Calculated properties

1. Mo₂GaC MAX phase, under biaxial strain of -1% in the (0001) plane: DFT (r2SCAN) out-of-plane strain normal to (0001) 1.093 %
2. ScGaAl2N4 in R3m, +2.25% biaxial strain in the (0001) plane: DFT (r2SCAN) out-of-plane strain normal to (0001) -1.004 %
3. TiPtS3Se in P3m1, -1.6% biaxial strain in the (0001) plane: r2SCAN+D3(BJ) out-of-plane strain normal to (0001) 1.654 %
4. BaLaTe₂ in No. 166, under biaxial strain of +2% in the (0001) plane: DFT (r2SCAN) out-of-plane strain normal to (0001) -2.154 %
5. W₃MoS₄Te₄ in No. 156, under biaxial strain of -2% in the (0001) plane: r2SCAN+D3(BJ) out-of-plane strain normal to (0001) 0.853 %
6. TiMoGeC₃ in No. 156, under biaxial strain of -1.6% in the (0001) plane: DFT (r2SCAN) out-of-plane strain normal to (0001) 1.599 %
7. La₂Rh₃Ge in No. 166, under biaxial strain of -1.5% in the (0001) plane: DFT (r2SCAN) out-of-plane strain normal to (0001) 1.229 %
8. MoPd₄ in No. 166, under biaxial strain of -0.75% in the (0001) plane: DFT (r2SCAN) out-of-plane strain normal to (0001) 0.523 %
9. MgRh5 in P-62m, -1% biaxial strain in the (0001) plane: DFT (r2SCAN) out-of-plane strain normal to (0001) 0.741 %
10. Cs4ZnP2 in R-3m, +1.6% biaxial strain in the (0001) plane: DFT (r2SCAN) out-of-plane strain normal to (0001) -0.625 %
11. O3-type sodium cobalt oxide, under biaxial strain of -2% in the (0001) plane: DFT (PBEsol) (remark: doubtful) out-of-plane strain normal to (0001) 1.494 %
12. Cd4SSe3 in R3m, -2% biaxial strain in the (0001) plane: hybrid DFT (HSE06) out-of-plane strain normal to (0001) 1.690 %
13. InAlWO₆ in No. 163, under biaxial strain of +1% in the (0001) plane: DFT (r2SCAN) out-of-plane strain normal to (0001) -0.966 %
14. Pt₂Au₃ in No. 166, under biaxial strain of +1% in the (0001) plane: DFT (r2SCAN) out-of-plane strain normal to (0001) -1.183 %
15. In5GaSe3S3 in P3m1, +1.5% biaxial strain in the (0001) plane: r2SCAN+D3(BJ) out-of-plane strain normal to (0001) -1.137 %
16. Ni₃InSn₂ in No. 191, under biaxial strain of +3% in the (0001) plane: DFT (r2SCAN) out-of-plane strain normal to (0001) -1.689 %
17. HgZnSSe in No. 156, under biaxial strain of +2% in the (0001) plane: DFT (r2SCAN) out-of-plane strain normal to (0001) -1.371 %
18. HfNbSi₂C₄ in No. 156, under biaxial strain of -0.75% in the (0001) plane: DFT (r2SCAN) out-of-plane strain normal to (0001) 0.458 %
19. In₃Te₄ in No. 166, under biaxial strain of +1% in the (0001) plane: rVV10 out-of-plane strain normal to (0001) -1.315 %
20. CsNaMoCl₆ in No. 149, under biaxial strain of -1.2% in the (0001) plane: DFT (r2SCAN) out-of-plane strain normal to (0001) 1.259 %
21. Al₆N₅P in No. 157, under biaxial strain of -1.2% in the (0001) plane: DFT (r2SCAN) out-of-plane strain normal to (0001) 0.644 %
22. YAgSeS in No. 156, under biaxial strain of -0.5% in the (0001) plane: DFT (r2SCAN) out-of-plane strain normal to (0001) 0.481 %
23. HfTi₂Te₆ in No. 162, under biaxial strain of -1% in the (0001) plane: r2SCAN+D3(BJ) out-of-plane strain normal to (0001) 0.685 %
24. Ga₅Al₂P₃Sb₄ in No. 160, under biaxial strain of +3% in the (0001) plane: DFT (r2SCAN) out-of-plane strain normal to (0001) -1.291 %